Calculated properties

antiparallel bilayer of H-WTe2 in AbA BaB stacking, sites lettered from the bottom, anions in capitals by optB86b-vdW (remark: not checked against measurements; sensitive to the choice of valence shells) -> interlayer distance between facing atomic planes 3.408 Å
Si_Ti-doped cubic SrTiO3 (Pm-3m) at 6.25% Ti-site occupancy (1.0×10^21 cm^-3), periodic array of neutral dopants, at the undoped r2SCAN lattice, no spin-orbit coupling by LAK on r2SCAN geometries (remark: not checked against measurements) -> electron–dopant scattering potential (rms matrix element × cell volume) for states 0.80 Å⁻¹ apart and 0.09 eV from the band edge 44 eV Å³
surface reaction Si3H8_ads → SiH3SiHSiH3_ads + H_ads on Ti5Si3(0001), Si/Ti termination by rev-vdW-DF2 (remark: the program warned about an electronic state; it probably has a faster way to split) -> Si–H distance in the transition state, breaking bond 2.44 Å, absolute value of the transition-state imaginary frequency, frozen slab 362 cm⁻¹, q_Bader(ads) at the TS -1.04 e, zero-point vibrational energy correction to the forward reaction barrier -0.06 eV
baddeleyite (zirconia), N–Ca complex (N_O–Ca_Zr), charge +2, spin 1/2, on the O site with 3 Zr at a mean 2.09 Å, about C1 symmetry, nucleus: Zr with 7 O at 2.03 to 2.27 Å and 1 N at 2.58 Å, 2.58 Å from the atom with the most spin by r2SCAN on HSE06 geometries (remark: the isotropic part is numerically unsure by about 3 MHz; the isotropic part lacks core polarization; in a test radical the isotropic part was over 25% off the all-electron value) -> isotropic hyperfine parameter a for zirconium-91 -10.9 MHz
In-Ga-Zn oxide (amorphous, 1:1:2 metal atomic ratio), O atom (bonded to 1 In, 1 Ga and 1 Zn; 2.98 Å from the defect) at interstitial H (charge -1; as a hydroxyl; nearest metals Ga at 2.3 Å, Ga at 2.4 Å, In at 2.8 Å, In at 2.8 Å and Zn at 2.9 Å) by LAK on r2SCAN geometries (remark: such values missed their lab check; a learned potential made the glass; it may ionize in a larger cell; metals trap two of the electrons, and in HSE06 such forms are almost never as stable as charge +1; includes a lasting rearrangement of the glass; the sign means little, as η is near 1) -> ¹⁷O quadrupolar coupling constant C_Q 4.22 MHz
SiH2Cl adsorbed on Si-terminated IrSi(011) (axes b < a < c) precovered with 2.5 CH2CHCH2 per nm², 1.57 nm² cell by optB88-vdW//rev-vdW-DF2 (remark: the same calculation in rev-vdW-DF2 missed its lab check on clean surfaces) -> E_form (ref. SiH4(g), HCl(g), H2(g)) -2.49 eV, coverage-induced change in adsorption energy from the clean surface (positive if weaker) -0.17 eV
alpha-alumina (R-3c, #167), Ge–Ga complex (Ge_Al–Ga_Al), charge 0, spin 1/2, about C3 symmetry, nucleus: O with 2 Al at 1.84 to 1.85 Å, 1 Ga at 2.05 Å and 1 Ge at 2.12 Å, 2.12 Å from the atom with the most spin, mean of 3 alike by DD-PBE0 on HSE06 geometries (remark: this charge is never the stable one) -> a_iso(¹⁷O) -59.8 MHz, anisotropic ¹⁷O hyperfine coupling constant b (A∥ = a + 2b) -10.6 MHz, ¹⁷O CQ 2.40 MHz, local spin population from Voronoi analysis 0.063 electrons
bare (110)-oriented Mo, band of the in-plane vibration of H bonded to three Mo (mixed with the up-and-down vibration of H bonded to three Mo; the lower in wavenumber of 2 such; one mode per cell) at the reacting site before the step NMe2* + H* → HNMe2 (earlier: HNMe2 dissociates at a bond to H), 1.1 nm² cell by r2SCAN+rVV10 (remark: not checked against measurements) -> infrared band strength per cell for out-of-plane polarisation 0.1 km/mol
orthorhombic yttrium monosilicide (Cmcm, #63), anti-site disordering, long-range order parameter 0.75, where 1 is ordered and 0 random by r2SCAN on PBEsol geometries (remark: the lattice partly rebuilt itself on relaxing; a cell changed shape, which a film might not allow) -> approximate Y share of the projected DOS at the Fermi level 87 %, approximate Si share of the projected DOS at the Fermi level 13 %
an extra Y atom in amorphous SiBCN with 8% H, mean over cells' lowest sites by r²SCAN (remark: not checked against measurements; the glass is a bond-switching model; the guest binds to a flaw of the glass in some cells; a charge between them is left out, as it didn't stay on the guest) -> (+3/+1) charge transition level above the VBM 0.06 eV
gaseous Cr(CO)5(NCMe), name: (acetonitrile)pentacarbonylchromium by ωB97M-V//ωB97X-D3(BJ) -> Cr 3d character of the orbital vacated on vertical ionization 69 %, O 2p character of the orbital vacated on vertical ionization 15 %, C 2p character of the orbital vacated on vertical ionization 13 %, √⟨r²⟩ of the orbital emptied upon vertical ionization 1.7 Å
hydroxylated rutile SnO2(110) with 4.7 terminal and 4.7 bridging OH per nm², Ga atom (in C2H6Ga; bonded to 2 C, and to 2 O of the surface) of the adsorbed product of the step O-H* + GaMe3 → O-GaMe2* + CH4, coverage 0.78 per nm² by r2SCAN ΔSCF on r2SCAN+rVV10 geometries (remark: not checked against measurements; the product may have lower forms) -> Ga 2p3/2 core-level shift with respect to Ga bound to 3 C in gaseous Ga(CH3)3 -0.89 eV, initial-state part of the Ga 2p3/2 shift relative to Ga bonded to 3 C in gaseous GaMe3 0.12 eV, final-state (screening) contribution to the Ga 2p3/2 core-level shift relative to Ga bonded to 3 C in gaseous GaMe3 -1.01 eV
Pb monomer on W(100) by r2SCAN+rVV10 (remark: the slab's magnetism may be an artefact) -> energy change on swapping places with a surface atom 1.274 eV
cyclo[CH2CH2CH2CH2CH]* ⟶ cyclo[CH2CH2CH2CHCH]* + H* on Mo5Si3(110) with Si termination by optB88-vdW//rev-vdW-DF2 (remark: not checked against measurements) -> energy change of the surface reaction, each species adsorbed on its own -0.54 eV
Si in place of Hf at the 180° domain wall on (010) in polar orthorhombic (Pca21) HfO2, with the tetragonal pattern kept and the polar layers in register, at +1% biaxial strain across the polar axis, charge 0, defect at (0, 0, 0) of the non-polar parent's cell, one defect per 53 Å² of wall, wall moving with oxygen staying in its cation tetrahedron by HSE06 on r2SCAN+rVV10 geometries (remark: not checked against measurements; the wall slides freely from some places) -> highest overall energy barrier for domain-wall motion past the defect in the easier direction 1.183 eV, highest overall energy barrier for domain-wall motion past the defect in the harder direction 1.183 eV
clean (100) face of germanium with p(2×2)-ordered buckled dimers, band of the wag of CH2 bonded to C and N (mixed with the umbrella of CH3 bonded to C; 4 modes per cell) at the reacting site after the step Hf(NEtMe)4 → Hf(NEtMe)3* + NEtMe*, 1.3 nm² cell by rev-vdW-DF2 (remark: the product may have lower forms) -> intensity-weighted band centre (harmonic) 1335 cm⁻¹